First-principles data

BaCu2O2 [I41/amd, no. 141], point defect Zr(Cu), 1 in 12; r2SCAN+rVV10; substitution energy 0.13 eV
strontium dialuminate [C2/c, no. 15], point defect Ag(Sr), 1 in 4; HSE06 hybrid DFT; substitution energy 8.04 eV
uranium diantimonide [P4/nmm, no. 129], point defect Sn(Sb) (8-fold site), 1 in 16; MACE-MPA-0 (machine-learned potential); substitution energy 0.28 eV
Hf6MnAs2 [P-62m, no. 189], point defect P(As), 1 in 6; PET-OMat-S (machine-learned potential); substitution energy -0.41 eV
PtRh2S4 [I41/amd, no. 141], point defect Bi(S), 1 in 16; BEEF-vdW (remark: doubtful: it includes the strain energy of another functional's geometry); substitution energy 1.10 eV
4H-silver, point defect Lu(Ag) (site 2 of 2), 1 in 36; DFT (PBEsol) (remark: doubtful); substitution energy -0.93 eV
Ti2ZnN MAX phase, point defect H(N), 1 in 8; HSE06 hybrid DFT; substitution energy 4.25 eV
ZrFe3B2 [P6/mmm, no. 191], point defect Cu(Fe), 1 in 18; r2SCAN meta-GGA; substitution energy 0.89 eV